[DFT (PBEsol)] LaCoAs2 (space group P4/nmm), on the lattice of LaCoSb2: net magnetization = 0.2 μB/atom
[DFT (PBEsol)] MnPt2Zn (space group R-3m): net magnetization = 0.0 μB/atom
[DFT (PBEsol)] Co6PtGe4 (space group P3m1), +3% biaxial strain in the (0001) plane, other dimensions held: net magnetization = 0.4 μB/atom
[DFT (r2SCAN)] Cr1 Pt3 (space group I4/mmm, #139): net magnetization = 0.7 μB/atom [experiment: Cr1 Pt3 (Cu3Au type, Pm-3m): saturation moment per atom 0.545 μB (0 K, ordered state)]